crystal, symmetry, functional, net spin moment [μB per atom]
cesium hexafluorovanadate(V), R3̄, r2SCAN+rVV10, 0.00
Hg₃GeF₆, R3̄, optB86b-vdW, 0.00
Dion–Jacobson rubidium lanthanum tantalate, -, r2SCAN, 0.00
Hg2CdCl4, C2/m, HSE06+D3, 0.00
V3H2, C2/m, r2SCAN, 0.00
Sc₃AsSe₂I₂, Immm, HSE06+D3, 0.00
AgNa₅Sb₂S₆, Pm, r2SCAN, 0.00
Sr3In2P4, Pnnm, r2SCAN+rVV10, 0.00
LiGeF₃, P6₃mc, PBE, 0.00
Ni2ZnGe2, P-3m1, r2SCAN, 0.00
Sn₃PtLa, I4mm, r2SCAN, 0.00
MoLaBO₆, P2₁, HSE06, 0.00
NiSi₃P₄, I4̄2m, r2SCAN+rVV10, 0.00
Fe₂LiP₂, I4/mmm, PBEsol, 0.00
PtBa₄Se₃, Pm3̄m, r2SCAN+rVV10, 0.00
Ni₃Y₃C₂, P4̄m2, r2SCAN, 0.00